Calculated properties

## Ga_As near the Al2O3/In0.5Ga0.5As(110) interface, 5.1 Å into the In0.5Ga0.5As from interface 1, the upper (110) face of In0.5Ga0.5As against Al2O3, at a site bonded to 2 Ga + 2 In
HSE06 hybrid DFT results
remark: one site in one model
total spin magnetisation in charge state 0: 0.00 μ_B
minimum bond length at the Ga atom (Ga–Ga bond), charge state 0: 2.413 Å
partial charge of the gallium atom from intrinsic atomic orbitals, charge state 0: -0.19 e

## an O vacancy with added S near the interface of amorphous SiO2 on amorphous InGaZnO4, 0.3 Å into the amorphous SiO2 from interface 1
HSE06 hybrid DFT results
remark: one site in one model; the passivant doesn't stay bonded at the defect; its depth differs with its charge
total spin magnetisation in charge state +6: 0.00 μ_B
length of the shortest bond formed by the S atom, with O, charge state +6: 1.497 Å
partial charge of the sulfur atom from intrinsic atomic orbitals, charge state +6: 1.71 e

## one Si atom on free-standing h-BN monolayer with a V4 pore (one N plus three neighbours removed) whose 6 rim atoms each bond one H, where it lands
HSE06-D3(BJ) on r2SCAN+rVV10 geometries results
magnetic moment from the integrated net spin density: 2 μ_B
calculated occupied–unoccupied gap at the Brillouin-zone centre (74-atom periodic sheet): 2.48 eV

## interstitial hydrogen near the interface between GeO2 and Ge(110), 1.8 Å into the amorphous GeO2 from interface 2, bonded to 1 O at charge +1, bonded to 1 O at charge -1
HSE06 hybrid DFT results
remark: one site in one model; the H stays a proton, with its electrons on the stack's own atoms
total spin magnetisation in charge state 0: 1 μ_B
length of the shortest bond formed by the H atom, with O, charge state 0: 0.974 Å
partial charge of the hydrogen atom from intrinsic atomic orbitals, charge state 0: 0.39 e
highest Hirshfeld atomic spin density, on Ge, q = 0: 0.40 μ_B